At the OFR2 level, AgAl3 in Pmmn shows a theoretical bandgap of 0.00 eV. At the r²SCAN level, Ru3Ir2Co in P-3m1 (remark: doubtful) shows an elastic constant C44 of 168.0 GPa and a ν_VRH of 0.237. At the r2SCAN+rVV10 level, the (100) surface of CoGe in Pnma (13.4 Å film) shows a spin polarisation in the vicinity of the Fermi level of -31.96 % and a maximum site-projected spin moment of 1.656 Bohr magnetons. According to PET-OMat-S (machine-learned potential), Rb2CaSn2Se4 in C2/m has a bulk modulus K of 20 GPa.